{"compound": "trigonal Co2Ga2Sn intermetallic", "space_group": "P-3m1", "system": "Ga-site Si (SiGa), 25% Si-doped", "method": "r2SCAN meta-GGA", "lattice parameter along the a axis [angstrom]": 4.175, "c [angstrom]": 4.801, "⟨d⟩ from the doped site to its 11 NNs [angstrom]": 2.688, "volume change per atom [%]": -1.884}
{"compound": "BaVO3Cl", "space_group": "Pnma", "method": "vdW-DF-C09", "calculated width of the largest electronic gap close to EF [eV]": 2.331, "calculated energy gap between occupied and unoccupied states [eV]": 2.331}
{"compound": "orthorhombic potassium thallium chloride (K2TlCl3)", "space_group": "Immm", "system": "(001) surface plane, t_film = 20.0 Å", "method": "HISS", "ionization potential [eV]": 5.96}
{"compound": "tetragonal barium manganese iridium arsenide (BaMnIrAs2)", "space_group": "I-4m2", "method": "GGA-PBEsol", "remark": "not the ground state", "bulk modulus K [GPa]": 84}
{"compound": "tetragonal CdSiN2 (110) surface", "space_group": "I-42d", "system": "t_film = 6.7 Å", "method": "HISS+SOC", "ionization potential [eV]": 6.48}
{"compound": "1T-titanium diselenide", "space_group": "P-3m1", "method": "rVV10", "lattice parameter along the a axis [angstrom]": 3.581, "c [angstrom]": 6.061, "lab value": "a = 3.53, c = 6 Å (CdI2 type)"}
{"compound": "hexagonal hafnium molybdenum nitride (Hf5MoN6)", "space_group": "P-6m2", "system": "neutral vacancy on the Hf sublattice (VHf) (site 3 of 3), 48 atoms/cell", "method": "optB88-vdW", "DOS within ~0.4 eV of EF [states/eV per atom]": 0.354}
{"compound": "monoclinic Li4Bi4SeS3", "space_group": "Cm", "method": "BLYP", "remark": "doubtful: it includes the strain energy of another functional's geometry", "energy of mixing ΔE_mix (reference states: LiBiS and LiBiSe, both in space group P21/m) [meV/atom]": 0.503}
{"compound": "Sc3Pt2Ga3", "space_group": "P-62m", "system": "(10-10) surface, 12.2 Å film", "method": "GGA-PBEsol", "work function Φ [eV]": 3.72}
{"compound": "monoclinic La2Pd2Au3 intermetallic", "space_group": "C2/m", "system": "(001) surface plane, t_film = 20.1 Å", "method": "HSEsol", "calculated Eg [eV]": 0.00}
{"compound": "L10 FeNi (110) surface", "space_group": "P4/mmm", "system": "t_film = 10.5 Å", "method": "EAM (force field)", "E_surf [J m-2]": 1.70}
{"compound": "monoclinic bismuth sulfobromide (BiSBr)", "space_group": "P21/m", "system": "neutral interstitial Li atom (Li_i), 24-atom cell, μi = μi(pure element)", "method": "PBEsol+D3(BJ)", "remark": "doubtful: it includes the strain energy of another functional's geometry", "E_f [eV]": -1.43}
{"compound": "Mo4CrW3Mn4Al4", "space_group": "P-43m", "method": "r2SCAN meta-GGA", "remark": "not the ground state; doubtful", "calculated Eg [eV]": 0.00}
{"compound": "PbCO2Cl", "space_group": "C2/m", "system": "B substituting for C, 1 in 8", "method": "r²SCAN+rVV10", "calculated width of the largest electronic gap close to EF [eV]": 1.330, "calculated energy gap between occupied and unoccupied states [eV]": 1.330}
{"compound": "orthorhombic Ni3Ag3Al2 intermetallic", "space_group": "Pmm2", "method": "PBEsol+DMFT", "calculated Eg [eV]": 0.00}
{"compound": "hexagonal tantalum tungsten carbide (Ta2W3C5)", "space_group": "P-6m2", "system": "neutral vacancy on the Ta sublattice (VTa), 40 atoms/cell", "method": "r2SCAN meta-GGA", "DOS within ~0.4 eV of EF [states/eV per atom]": 0.344}